DFT results

* NbSnSr₂O₆ (P4/mmm): GGA-PBEsol volume 13.4 Å³/atom